Simulation summary

rev-vdW-DF2 run on HCHO(ads) → CH2(ads) + O(ads) on Ru(0001) with 1.3 nm⁻² of preadsorbed 2,4-dimethylpentadienyl, 1.59 nm² cell, dmpd: 2,4-dimethylpentadienyl (remark: this method missed its lab check on clean surfaces' barriers) finished: activation barrier relative to the adsorbed reactant = 1.09 eV, E_a of the reverse step, with the products adsorbed apart as the reference = 2.10 eV
RPBE//rev-vdW-DF2 run on acac loss from adsorbed Ir(C2H4)(acac), giving Ir(C2H4)* + acac*, on Ir(100), acac: acetylacetonate (remark: the saddle is mainly another motion than the bond's breaking) finished: activation barrier relative to the adsorbed reactant = 0.20 eV
r2SCAN+rVV10//rev-vdW-DF2 run on reaction Rh(C2H4)2(Cp)* → Rh(C2H4)(Cp)* + C2H4* on Rh(111) precovered with 12.7 H per nm², A = 1.57 nm² (remark: the same calculation in rev-vdW-DF2 missed its lab check on clean surfaces' barriers; only an estimate, as no saddle converged; the slab's lower magnetic state isn't used) finished: activation barrier relative to the adsorbed reactant = 1.35 eV, change in apparent activation energy relative to the clean surface, both measured from the gas phase = 0.12 eV